Computed values

Ta₃Nb₄ (I4/mmm, #139) | r2SCAN | Ta 5d projected DOS at the Fermi level (states/eV per Ta atom): 1.07 | Nb 4d projected DOS at the Fermi level (states/eV per Nb atom): 1.15
Zr₂TiZn₅ (I4/mmm, #139) | r2SCAN | Zr 4d projected DOS at the Fermi level (states/eV per Zr atom): 0.78 | Ti 3d projected DOS at the Fermi level (states/eV per Ti atom): 0.75 | Zn 3d projected DOS at the Fermi level (states/eV per Zn atom): 0.009
ScCu₃Zn₉ (C2/m, #12) | r2SCAN | Sc 3d projected DOS at the Fermi level (states/eV per Sc atom): 1.63 | Cu 3d projected DOS at the Fermi level (states/eV per Cu atom): 0.11 | Zn 3d projected DOS at the Fermi level (states/eV per Zn atom): 0.009
Pd₃Pt₂Zn (Cmmm, #65) | r2SCAN | Pd 4d projected DOS at the Fermi level (states/eV per Pd atom): 0.90 | Pt 5d projected DOS at the Fermi level (states/eV per Pt atom): 0.99 | Zn 3d projected DOS at the Fermi level (states/eV per Zn atom): 0.009
CsCu2MoBr8 (C2/m) | r2SCAN+U+rVV10 | Cu 3d projected DOS at the Fermi level (states/eV per Cu atom): 0.56 | Mo 4d projected DOS at the Fermi level (states/eV per Mo atom): 0.20 | Br 4p projected DOS at the Fermi level (states/eV per Br atom): 0.20
BaAg2Sn2 (I4/mmm) | r2SCAN | Ba 5d projected DOS at the Fermi level (states/eV per Ba atom): 0.38 | Ag 4d projected DOS at the Fermi level (states/eV per Ag atom): 0.064 | Sn 5s projected DOS at the Fermi level (states/eV per Sn atom): 0.042 | Sn 5p projected DOS at the Fermi level (states/eV per Sn atom): 0.51
Mg8CuZn4 (I4/m) | r2SCAN | Cu 3d projected DOS at the Fermi level (states/eV per Cu atom): 0.078 | Zn 3d projected DOS at the Fermi level (states/eV per Zn atom): 0.005
RuRh3 (P4/mmm) | r2SCAN | Ru 4d projected DOS at the Fermi level (states/eV per Ru atom): 1.01 | Rh 4d projected DOS at the Fermi level (states/eV per Rh atom): 1.17
Hf₂Ge (P6̄2m, #189) | r2SCAN | Hf 5d projected DOS at the Fermi level (states/eV per Hf atom): 0.44 | Ge 4s projected DOS at the Fermi level (states/eV per Ge atom): 0.008 | Ge 4p projected DOS at the Fermi level (states/eV per Ge atom): 0.081
La₆OsPt₂Cl₃ (C2/m, #12) | r2SCAN+rVV10 | La 5d projected DOS at the Fermi level (states/eV per La atom): 0.85 | La 4f projected DOS at the Fermi level (states/eV per La atom): 0.10 | Os 5d projected DOS at the Fermi level (states/eV per Os atom): 0.059 | Pt 5d projected DOS at the Fermi level (states/eV per Pt atom): 0.053 | Cl 3p projected DOS at the Fermi level (states/eV per Cl atom): 0.032
ZrTiBi₄ (I422, #97) | r2SCAN+rVV10 | Zr 4d projected DOS at the Fermi level (states/eV per Zr atom): 0.34 | Ti 3d projected DOS at the Fermi level (states/eV per Ti atom): 0.65 | Bi 6s projected DOS at the Fermi level (states/eV per Bi atom): 0.017 | Bi 6p projected DOS at the Fermi level (states/eV per Bi atom): 0.19
CeY₂N₃ (P3̄m1, #164) | r2SCAN | Ce 5d projected DOS at the Fermi level (states/eV per Ce atom): 0.20 | Ce 4f projected DOS at the Fermi level (states/eV per Ce atom): 1.34 | Y 4d projected DOS at the Fermi level (states/eV per Y atom): 0.16 | N 2p projected DOS at the Fermi level (states/eV per N atom): 0.028
YIrAl₄ (Pmma, #51) | r2SCAN | Y 4d projected DOS at the Fermi level (states/eV per Y atom): 0.61 | Ir 5d projected DOS at the Fermi level (states/eV per Ir atom): 0.19 | Al 3p projected DOS at the Fermi level (states/eV per Al atom): 0.11
LaMn₂PN (Cmcm, #63) | r2SCAN | La 5d projected DOS at the Fermi level (states/eV per La atom): 0.35 | La 4f projected DOS at the Fermi level (states/eV per La atom): 0.064 | Mn 3d projected DOS at the Fermi level (states/eV per Mn atom): 0.61 | P 3p projected DOS at the Fermi level (states/eV per P atom): 0.11 | N 2p projected DOS at the Fermi level (states/eV per N atom): 0.071
Sc₇Fe₂Se₂ (Imm2, #44) | r2SCAN | Sc 3d projected DOS at the Fermi level (states/eV per Sc atom): 0.44 | Fe 3d projected DOS at the Fermi level (states/eV per Fe atom): 0.24 | Se 4p projected DOS at the Fermi level (states/eV per Se atom): 0.038
Ca₄PuTe₅ (I4/mmm, #139) | r2SCAN+rVV10 | Ca 3d projected DOS at the Fermi level (states/eV per Ca atom): 0.065 | Pu 6d projected DOS at the Fermi level (states/eV per Pu atom): 0.27 | Pu 5f projected DOS at the Fermi level (states/eV per Pu atom): 1.04 | Te 5s projected DOS at the Fermi level (states/eV per Te atom): 0.001 | Te 5p projected DOS at the Fermi level (states/eV per Te atom): 0.020
Pd₈Bi₂Se (Immm, #71) | r2SCAN | Pd 4d projected DOS at the Fermi level (states/eV per Pd atom): 0.39 | Bi 6s projected DOS at the Fermi level (states/eV per Bi atom): 0.17 | Bi 6p projected DOS at the Fermi level (states/eV per Bi atom): 0.49 | Se 4p projected DOS at the Fermi level (states/eV per Se atom): 0.46
Cr₄Fe (C2/m, #12) | r2SCAN | Cr 3d projected DOS at the Fermi level (states/eV per Cr atom): 0.033 | Fe 3d projected DOS at the Fermi level (states/eV per Fe atom): 0.18
Y₃HfAl₈ (R3m, #160) | r2SCAN | Y 4d projected DOS at the Fermi level (states/eV per Y atom): 0.64 | Hf 5d projected DOS at the Fermi level (states/eV per Hf atom): 0.80 | Al 3p projected DOS at the Fermi level (states/eV per Al atom): 0.15
BaCuP (Cmcm, #63) | r2SCAN+rVV10 | Ba 5d projected DOS at the Fermi level (states/eV per Ba atom): 0.004 | Cu 3d projected DOS at the Fermi level (states/eV per Cu atom): 0.003 | P 3p projected DOS at the Fermi level (states/eV per P atom): 0.014
Fe₅Rh₆Zn (Immm, #71) | r2SCAN | Fe 3d projected DOS at the Fermi level (states/eV per Fe atom): 0.94 | Rh 4d projected DOS at the Fermi level (states/eV per Rh atom): 0.19 | Zn 3d projected DOS at the Fermi level (states/eV per Zn atom): 0.006
V₆MoIr (Amm2, #38) | r2SCAN | V 3d projected DOS at the Fermi level (states/eV per V atom): 0.78 | Mo 4d projected DOS at the Fermi level (states/eV per Mo atom): 0.36 | Ir 5d projected DOS at the Fermi level (states/eV per Ir atom): 0.20
Ag₅SbTe₆ (C2/m, #12) | r2SCAN+rVV10 | Ag 4d projected DOS at the Fermi level (states/eV per Ag atom): 0.16 | Sb 5s projected DOS at the Fermi level (states/eV per Sb atom): 0.16 | Sb 5p projected DOS at the Fermi level (states/eV per Sb atom): 0.16 | Te 5s projected DOS at the Fermi level (states/eV per Te atom): 0.014 | Te 5p projected DOS at the Fermi level (states/eV per Te atom): 0.73
HfTiAs2 (P-6m2) | r2SCAN | Hf 5d projected DOS at the Fermi level (states/eV per Hf atom): 0.47 | Ti 3d projected DOS at the Fermi level (states/eV per Ti atom): 0.96 | As 4s projected DOS at the Fermi level (states/eV per As atom): 0.003 | As 4p projected DOS at the Fermi level (states/eV per As atom): 0.041